Calculated properties

NbWSe4 (Cm), sheet, 1 layer by LDA (remark: doubtful: it includes the strain energy of another functional's geometry) -> formation energy -0.68 eV/atom
ordered SnSe0.25S0.75 (Pm-3m) by r2SCAN (remark: doubtful: it includes the strain energy of another functional's geometry) -> formation energy -0.39 eV/atom
Cr1 Mo1 Si2 (P2_1) by LDA -> DOS within ~0.2 eV of EF 0.888 states/eV per atom
vanadium aluminium carbide MAX phase, N_C, site fraction 1/8 by PBE+rVV10L (remark: doubtful: it includes the strain energy of another functional's geometry) -> ΔE_sub -1.30 eV
Ti (Cmmm), Hf substituting for Ti (14-fold site), under +3% of biaxial strain in the (10-10) plane, 4.17% Hf by r²SCAN+D3(BJ) -> DOS within ~0.4 eV of EF 1.006 states/eV per atom
TiMo2 (Fmmm), (010) surface, 6.9 Å film by PBE -> work function 4.65 eV
ordered W0.5Mo0.5Te2 (Pmn2_1), two-dimensional crystal, 3 ML by r2SCAN -> DOS within ~0.2 eV of EF 0.199 states/eV per atom
Sc3Ga2AlN6 (Cm) by B3LYP -> computed Eg 4.41 eV
VWN2 (P-6m2), O substituting for N, 12.5% O by PBEsol -> DOS within ~0.4 eV of EF 0.531 states/eV per atom
ordered SnS1.25Se0.75 (P1), Sb_Se (site 1 of 3), site fraction 1/6 by rev-vdW-DF2 (remark: doubtful: it includes the strain energy of another functional's geometry) -> ΔE_sub 1.34 eV
Sr2CuO4 (I4/mmm), (001) surface, 18.1 Å film by PBE (remark: doubtful: it includes the strain energy of another functional's geometry) -> γ_surf 0.45 J/m²
Pt1 S2 Se2 Sn1, two-dimensional crystal by PBE -> direction-averaged hole mass mh (harmonic mean) 0.379 m₀